PBE+D3(BJ) gives a sheet of NaLiNb2Br12 (space group Pc) (1 layer) an electron affinity of 5.20 eV.

PBE predicts that a (110) slab of Cr1 Cs1 Li1 O4 (space group #216) (5.8 Å slab) (remark: doubtful) has an electron affinity of 2.55 eV.

vdW-DF-C09 predicts that a (100) slab of ordered Zr0.5Ti0.5O2 (space group #31) (7.8 Å slab) has an electron affinity of 3.41 eV.

PBEsol gives a (010) slab of Hg1 P4 (space group #14) (15.6 Å slab) an electron affinity of 4.52 eV.

LDA gives a (010) slab of As1 Ca4 I2 P1 (space group #12) (4.4 Å slab) an electron affinity of 2.09 eV.

PBEsol gives a (010) slab of Li2 O3 Ti1 (space group #71) (5.9 Å slab) an electron affinity of 3.75 eV.

HSE06 gives the (11-20) surface of α-GeTe (space group R3m) (6.3 Å film) an electron affinity of 4.22 eV. In the lab, GeTe (R3m) shows an electron affinity of 4.2 eV (2e+20 carriers per cm³, from Al-Al2O3-GeTe junction, tunnelling).

HSE06@PBE predicts that a two-dimensional (2D) nanosheet of Br1 In1 has an electron affinity of 2.44 eV.

r2SCAN predicts that a (010) slab of As3 Ga2 In1 (space group #44) (6.2 Å slab) has an electron affinity of 4.79 eV.

PBE+D3(BJ) predicts that a two-dimensional (2D) nanosheet of ordered WSe1.5S0.5 (space group #8) (thickness of 2 layers) (remark: doubtful) has an electron affinity of 3.70 eV.

r2SCAN predicts that a (110) slab of chalcopyrite CdGeP2 (8.1 Å slab) has an electron affinity of 4.49 eV. Experimentally, CdGeP2 (chalcopyrite, I-42d) has an electron affinity of 3.98 eV.

LDA predicts that the (010) surface of HfTiSe4 (space group P21/m) (7.7 Å film) has an electron affinity of 5.43 eV.

PW91 gives a (11-20) slab of ordered MgS0.5Se0.5 (space group #156) (6.2 Å slab) an electron affinity of 3.18 eV.

PBE+D3(BJ) gives a two-dimensional (2D) nanosheet of As2 Ge3 P4 Si3 (space group #8) (thickness of 2 layers) (remark: doubtful) an electron affinity of 3.91 eV.

PBEsol predicts that the (110) surface of rock-salt BaTe (space group Fm-3m) (19.7 Å film) has an electron affinity of 2.79 eV. In experiments on BaTe (cubic, Fm-3m), the electron affinity is 1.43 eV (298 K).

r2SCAN gives a (010) slab of Nb2 O5 (space group #59) (12.8 Å slab) an electron affinity of 4.36 eV. As measured, Nb2 O5 (phase not stated) has an electron affinity of 4.25 eV (from conduction band minimum versus vacuum).

PBEsol gives a (11-20) slab of Ga1 In2 P3 (space group #156) (6.1 Å slab) an electron affinity of 4.77 eV.

r2SCAN gives a two-dimensional (2D) nanosheet of Mo2 S2 Se1 Te1 (remark: doubtful) an electron affinity of 3.55 eV.

PBE predicts that a (110) slab of O2 Si1 (space group #82) (18.8 Å slab) has an electron affinity of 4.26 eV. Experimentally, O2 Si1 (phase not stated) has an electron affinity of 0.9 eV.

LDA gives a two-dimensional (2D) nanosheet of Hf1 S1 Se1 (space group #156) (thickness of 5 layers) (remark: doubtful) an electron affinity of 5.35 eV.

PBEsol+D3(BJ) gives a (110) slab of ordered Mg0.5Zn0.5O (space group #123) (8.5 Å slab) an electron affinity of 2.87 eV.

HSEsol gives a (001) slab of rutile TiO2 (space group #136) (7.4 Å slab) an electron affinity of 3.71 eV. In the lab, TiO2 (rutile, P42/mnm) shows an electron affinity of 4 eV (single crystal, derived from Au barrier height, assuming effective mass 9 m0, Au Schottky barrier).

HSE06 gives a (11-20) slab of ordered AlP0.75As0.25 (space group #160) (5.9 Å slab) an electron affinity of 4.94 eV.

LDA gives a (11-20) slab of Na1 Nb1 O3 (space group #161) (8.1 Å slab) an electron affinity of 4.69 eV.

PBE predicts that a (100) slab of O4 Ta1 Y1 (space group #4) (10.3 Å slab) has an electron affinity of 3.63 eV.

PBE predicts that a neutral Te vacancy (next to 1 Te and 2 Zr) in a sheet of Te5 Zr1 (supercell of 36 atoms) (remark: doubtful: the k-points may have missed a band edge, or a crossing of bands) has an electron affinity of 4.50 eV.

HSE06@PBE predicts that the (100) surface of Ga3PAs2 (space group Imm2) (5.9 Å film) has an electron affinity of 4.65 eV.

LDA predicts that a (010) slab of C3 Cd2 Mg1 N6 (space group #12) (15.5 Å slab) (remark: doubtful: the k-points may have missed a band edge, or a crossing of bands) has an electron affinity of 3.03 eV.

WC predicts that a (110) slab of zinc-blende AlAs (space group #216) (18.1 Å slab) has an electron affinity of 4.38 eV. As measured, AlAs (F-43m) has an electron affinity of 3.5 eV (300 K).

HSE06@PBE predicts that a (010) slab of Al3 As1 P2 (space group #44) (17.6 Å slab) has an electron affinity of 4.30 eV.

PBE predicts that the (11-20) surface of ScZnInO4 (space group R3m) (3.4 Å film) has an electron affinity of 3.71 eV.

PBEsol predicts that a (110) slab of chalcopyrite CdSnAs2 (space group #122) (6.5 Å slab) has an electron affinity of 4.75 eV. In the lab, CdSnAs2 (I-42d) shows an electron affinity of 4.9 eV.